Calculated properties

Compound  Case  Theory  Remark  Result
Si(111), with one H on each top Si atom  etch step (*Si)SiH2(OH) + HCl(g) → *SiH + SiH2Cl(OH)(g) (HCl breaking the last Si-Si back bond), 1.15 nm² cell  rev-vdW-DF2//r²SCAN+rVV10  r2SCAN+rVV10 missed its lab check on barriers  activation barrier (from the adsorbed state) 1.33 eV; transition-state energy (relative to the separated reactants) 1.01 eV; reverse barrier (from the adsorbed products) 1.95 eV
OH-terminated amorphous SiO₂ (4.1 groups/nm²) bearing O-Ru(PhEt)(Et-chd·H)* formed from Ru(PhEt)(Et-chd) and O-H*  reaction Ru(PhEt)(Et-chd·H)* + H2 → RuH(PhEt)(Et-chd·H)* + H* (with that H on an atom that held the fragment), 1.45 nm² of surface per supercell  optB88-vdW//r²SCAN+rVV10  not checked against measurements; a lower path may exist; one patch of a glass that a learned potential made; other bonds change too; the precursor's own reaction is doubtful; the saddle may be that of another motion; the slab has a lower form  activation barrier (from the adsorbed state) 0.80 eV; transition-state energy (relative to the separated reactants) 0.69 eV